DFT results

r2SCAN with independent particles and HSE06's gap, at long wavelengths gives Br9MgRb3Ti (P63) a Δn(ω→0) in the IPA of 0.002 and a static refractive index in the independent-particle approximation of 1.89.
r²SCAN predicts that kotulskite (PdTe) (P63/mmc) has an Allen–Dynes logarithmic average frequency of 9.4 meV, a clean-limit London penetration depth (r2SCAN) of 46 nm, an intrinsic coherence length ξ_0 from r²SCAN of 112 nm, a relative spread of the superconducting gap Δ_k across the Fermi surface in r2SCAN of 37 % and a r2SCAN-calculated λ × mean-squared phonon energy of 97 meV².
r2SCAN+rVV10 predicts that Cs2NiTe2 (C2) has an enthalpy of formation of -0.81 eV/atom.
r2SCAN+U predicts that Mn2PdO6 (Pbcn) has an enthalpy of formation of -1.38 eV/atom.
HSE predicts that ScHfPt2SnBi (P-4m2) has a calculated E_g^dir of 1.01 eV.
r²SCAN gives CaMnS4Si (Ama2) a shear modulus G of 23 GPa and a Young's modulus E of 59 GPa.
r2SCAN with the gap of HSE06, with independent particles predicts that Na3S6ScY2 (C2/m) has an extinction coefficient k of the film at 193 nm of 1.20 and an index of refraction of the film at 193 nm of 2.43.
r2SCAN+U gives BaCu2K2O3 (Amm2) a net spin moment of 0.00 Bohr magnetons per atom.
Experimentally, Xe (solid) has a band gap of 9.28 eV (ionization to conduction band bottom). HSE gives hcp Xe a calculated E_g of 7.40 eV.
derived from displacements and Berry phases for the dielectric response (r2SCAN) predicts that O6TaTiV (P42nm) has an average frequency ω_avg of the polar lattice vibrations of 210 cm^-1.
r²SCAN gives CsPdTe (Pnma) a bulk modulus B_0 of 20 GPa.
r²SCAN predicts that Be4PdPt (F-43m) has an enthalpy of formation of -0.46 eV/atom.
r²SCAN gives Ba4Bi2O12PbSb (R-3) a V/N of 16.0 Å³/atom.
Experimentally, Ir3Si5 (monoclinic, P21/c) has a density of 10.17 g/cm³. GGA-PBEsol predicts that Ir3Si5 (P-4n2) has a density of 10.48 g cm⁻³, an energy relative to competing phases of 424 meV/atom and a DOS(E_F) of 0.52 per eV per atom.
GGA-PBEsol predicts that Ge3In3Li2 (I-4m2) has a density of 5.27 g cm⁻³, an energy relative to competing phases of 49 meV/atom and a DOS(E_F) of 0.26 per eV per atom.
r²SCAN gives Ge3MgTe5Zn (R3m) a calculated E_P at the smallest direct gap of 4.21 eV.
Experimentally, La3S4 (I-43d) has a density of 5.44 g/cm³ (x-ray) and a cohesive energy of 971.2 kcal/mol. r2SCAN+rVV10 gives La3S4 (I-43d) a density of 5.46 g cm⁻³, an energy relative to competing phases of 14 meV/atom, an energy of cohesion of 6.06 eV/atom and a DOS(E_F) of 0.91 per eV per atom.
MPB, on r2SCAN with the gap of HSE06 predicts that Be2Li2S3 (R-3m) has a minimum wavelength for anomalous GVD in a waveguide of 689 nm.
HSE predicts that PtGa2O5 (C2/c) has a calculated E_g^dir of 3.30 eV and a density of 8.37 g cm⁻³.
r2SCAN+D3 gives BF7S (P63mc) a density of 2.06 g cm⁻³ and an energy relative to competing phases of 15 meV/atom.
r²SCAN gives a (0 1 0)-oriented surface of CsCuGeSe3 (Fddd) a surface energy of 0.10 J m⁻².
r²SCAN predicts that BrSZr (F-43m) has a calculated E_g of 0.23 eV.
TASK gives LaAgOTe (P4/nmm) a calculated direct–fundamental bandgap difference (TASK) of 0.09 eV.
r2SCAN+rVV10 gives CaSe2Tl2 (R-3m) (temperature: 300) a κ_L,c(300 K) from DFT (r2SCAN) + phonon BTE of 0.94 W m⁻¹ K⁻¹.